Crystal  Symmetry  System  Method  Remark  Result
rhombohedral Cu5Ge  R32  (0001) facet  DFT-PBEsol  -  specific surface energy 1.35 J m-2
monoclinic Au5Sn7  C2/m  -  r2SCAN+rVV10  -  shear modulus 15 GPa; modulus of elasticity in tension 42 GPa
rhombohedral Sc3Zr5N8  R-3m  -  DFT-r2SCAN  -  volume per atom 11.8 Å³/atom
orthorhombic AgAsSe  Pnma  (011) facet  DFT-r2SCAN  -  E_vac − EF 5.27 eV
SrPd3P2  C2/m  (001) surface  RPBE  -  E_vac − EF 2.13 eV
monoclinic Ti5NbC4  C2/m  (001) facet  DFT-r2SCAN  -  E_vac − EF 3.10 eV
orthorhombic Tl2CuNbS4  Fddd  neutral missing S atom, in the sulfur-rich limit  DFT-r2SCAN  -  formation energy E_f 3.41 eV
orthorhombic Pr2SiP  Cmcm  -  DFT-r2SCAN  -  ΔEf -1.28 eV/atom
tetragonal In2SnTe  I-42d  -  a search for surface states (r2SCAN+rVV10)  may differ on a face or cut of like energy; a narrow gap among heavy atoms, without spin-orbit coupling  computed band gap narrowing due to unoccupied surface states 0.00 eV; computed band gap narrowing due to occupied surface states 0.01 eV; computed total extent of surface states into the band gap 0.01 eV
α-Pt12Si5  -  -  DFT-r2SCAN  -  magnetization M 0.00 μB/atom
orthorhombic hafnium tritelluride  Cmcm  -  r2SCAN+rVV10  -  ΔEf -0.50 eV/atom
tetragonal titanium diantimonide  I4/mcm  -  r2SCAN+rVV10  -  mean formation energy of a set of vacancies 1.91 eV
tetragonal Pr2Ni3P4  P-4m2  (103) facet, ISPIN = 1  DFT-r2SCAN  -  specific surface energy 1.07 J m-2
CaPd4Al8  I4/mmm  -  r2SCAN+rVV10  -  area fraction of {001} facets in the Wulff shape 0.2 %
triclinic Al7ZrTi8N16  P-1  (10-3) facet  DFT-r2SCAN  -  specific surface energy 1.52 J m-2
CdGa4Bi4S  R3m  -  r2SCAN+rVV10  -  ΔEf -0.14 eV/atom